B3LYP gives Ba8Sr7Bi8In8RhO48 [P1, #1] a calculated band gap of 0.0 eV.

HSE06 hybrid DFT predicts that La3GaO6 [Cmc2_1, #36] has a calculated band gap of 5.5 eV.

HSEsol predicts that Cu7AuIn8Te16 [I-4, #82] has a calculated band gap of 0.9 eV.

HSE06 hybrid DFT gives BaSrCaWO6 [I-4, #82] a calculated band gap of 4.6 eV.

HSE06 hybrid DFT gives YCu2ScTe4 [P3m1, #156] a calculated band gap of 0.9 eV.

HSE06 hybrid DFT gives In4S3 [Pnnm, #58] a calculated band gap of 1.0 eV.

HSE06 hybrid DFT predicts that Sc2In2S [R-3m, #166] has a calculated band gap of 0.0 eV.

Experiment gives Bi2O3 (phase not stated) a band gap of 2.8 eV (300 K, direct). G0W0 with spin-orbit coupling gives epsilon-Bi2O3 a calculated band gap of 3.5 eV.

HSEsol predicts that BaRh2Si9 [C2/c, #15] has a calculated band gap of 0.3 eV.

Experiment gives Zn2TiO4 (cubic inverse spinel, Fd-3m) an optical gap of 3.56 eV (direct Tauc plot, phase assigned within multiphase powder, diffuse reflectance Tauc plot). r²SCANh gives tetragonal Zn2TiO4 a calculated band gap of 3.8 eV.

r2SCAN meta-GGA gives TiNb2 [C2/m] a calculated band gap of 0.0 eV.

r²SCAN+rVV10 gives L12 ScIr3 [Pm-3m, #221] a calculated band gap of 0.0 eV.